Computed values

| crystal | symmetry | case | expt. | theory | remark | result |
|---|---|---|---|---|---|---|
| aluminum antimonide (AlSb) | - | silicon atom occupying an antimony lattice site in a sheet, 1 in 18 | - | PBEsol | - | lattice constant a 3.353 Å; height between the outermost atoms 6.334 Å; mean distance from the doped site to its 3 nearest neighbours 2.634 Å; change in area per atom -3.578 % |
| Li8SeS3 | Pm-3m | - | - | PBE | - | density 1.986 g/cm³; mean distance to the nearest neighbour 2.493 Å; lattice constant a 5.778 Å; mean distance from S to its 8 nearest neighbours 2.488 Å; mean distance from Se to its 8 nearest neighbours 2.545 Å |
| cinnabar-type mercuric telluride | - | - | HgTe (F-43m): density 8.081 g/cm³ (single crystal, 290 K) | PBE | - | lattice constant a 4.741 Å; lattice constant c 10.42 Å; density 8.062 g/cm³; mean distance to the nearest neighbour 2.745 Å; shortest distance between two atoms 2.745 Å |
| 1T-cobalt ditelluride | - | nanosheet, 3 layers | - | r²SCAN | - | density of states within about 0.2 eV of the Fermi level 0.489 states/eV per atom |
| K2PtC2 | P-3m1 | neutral platinum vacancy, 30-atom cell, from the pure elements | - | r²SCAN | - | formation energy 2.12 eV |
| WSeTe | R3m | - | - | r2SCAN+rVV10 | doubtful: it includes the strain energy of another functional's geometry | formation energy -0.30 eV/atom |
| hexagonal cadmium selenide(10-10) surface | - | 11.1 Å film | CdSe (P63mc): electron affinity 4.95 eV (approximate value) | rVV10 | - | electron affinity 4.60 eV |
| HfZrSe4 | P2/m | - | - | LDA | - | calculated band gap 0.00 eV |
| HfNbAlC(11-20) surface | P-3m1 | 8.0 Å film | - | PET-MAD-S 1.6 (machine-learned potential) | - | surface energy 2.49 J/m2 |
| galena (PbS) | Fm-3m | neutral Cu interstitial, 32-atom cell, Pb-rich | - | LDA | doubtful: it includes the strain energy of another functional's geometry | formation energy 0.84 eV |
| WGeSi | - | (010)-oriented film, about 8 Å thick ({001} on the underlying tetragonal axes), with C for the outermost Ge | - | PBE | - | density of states within about 0.2 eV of the Fermi level 0.537 states/eV per atom |
| hafnium(IV) iodide (HfI4) | P2/c | - | HfI4 (C2/c): formation enthalpy -493.7 kJ/mol (298.15 K) | PW91 | doubtful: it includes the strain energy of another functional's geometry | formation energy -1.09 eV/atom |
| rutile molybdenum dioxide(100) surface | P42/mnm | 6.9 Å film | MoO2 (P21/c): work function 5.9 eV (photoemission spectroscopy) | PBEsol | - | work function 4.53 eV |
| sodium zinc antimonide (NaZnSb) | P4/nmm | (100)-oriented surface, 6.6 Å film | - | RPBE | - | electron affinity 3.08 eV |
| Mo2S3Se | Pm | neutral selenium vacancy, 36-atom cell, from the pure elements | - | rVV10 | - | formation energy 2.37 eV |
| Sc2AlGa3As6 | P31m | - | - | r²SCAN | - | highest zone-centre vibration of the computed cell 340.6 cm⁻¹; energy of mixing from AlGaAs2 and ScGaAs2 in the P3m1 structure 13.45 meV/atom |